DFT results

## non-crystalline InGaZnO$_{4}$, Ga atom (bonded to 6 O; 3.91 Å from the defect) at an O vacancy holding one H (charge +1; as H on metal; the missing O was bonded to 3 In and 1 Ga; nearest metals In at 1.9 Å, In at 2.1 Å, Ga at 2.4 Å, In at 2.4 Å and Ga at 3.3 Å)
DFT-r2SCAN results
remark: such values missed their lab check; a learned potential made the glass; includes a lasting rearrangement of the glass
⁷¹Ga quadrupole coupling constant (C_Q): 20.5 MHz
quadrupolar asymmetry: 0.45